{"formula": "α-quartz SiO2", "sg": "P3221", "case": "Mg on Si's site next to a vacancy of O, charge +1, spin 1/2, about C1 symmetry, nucleus: Si with 4 O at 1.58 to 1.81 Å, part of the defect, 5.81 Å from the atom with the most spin", "xc": "DFT-HSE06", "remark": "HSE06, which gave the structure, may spread the hole too far; the isotropic part lacks core polarization", "isotropic HFCC of ²⁹Si [MHz]": 0.00, "axial component b of the ²⁹Si hyperfine tensor (A∥ = a + 2b) [MHz]": -0.07}
{"formula": "Si", "case": "Pt_Si center, charge +1, spin 1/2, about C3v symmetry, nucleus: Si with 4 Si at 2.36 Å, 9.81 Å from the atom with the most spin, mean of 3 alike", "xc": "DD-PBE0 on HSE06 geometries", "remark": "rough, as it's sensitive to the k-mesh; the isotropic part lacks core polarization", "isotropic HFCC of ²⁹Si [MHz]": -2.57, "axial component b of the ²⁹Si hyperfine tensor (A∥ = a + 2b) [MHz]": -1.19}
{"formula": "4H-SiC", "case": "V_C–V_Si, 4H polytype, charge -3, spin 1/2, on the hexagonal site of C and the quasi-cubic site of Si, about Cs symmetry, nucleus: Si with 3 C at 1.90 to 1.95 Å, 3.06 Å from the atom with the most spin, mean of 2 alike", "xc": "DD-PBE0 on HSE06 geometries", "remark": "the isotropic part lacks core polarization", "isotropic HFCC of ²⁹Si [MHz]": -60.5, "axial component b of the ²⁹Si hyperfine tensor (A∥ = a + 2b) [MHz]": -9.49}
{"formula": "beta-Si3N4", "sg": "P63/m", "case": "C on Si's site, charge +1, spin 1/2, about Cs symmetry, nucleus: Si with 4 N at 1.72 to 1.73 Å, 1.72 Å from the atom with the most spin", "xc": "DFT-HSE06", "remark": "the isotropic part lacks core polarization", "isotropic HFCC of ²⁹Si [MHz]": 30.4, "axial component b of the ²⁹Si hyperfine tensor (A∥ = a + 2b) [MHz]": 0.69}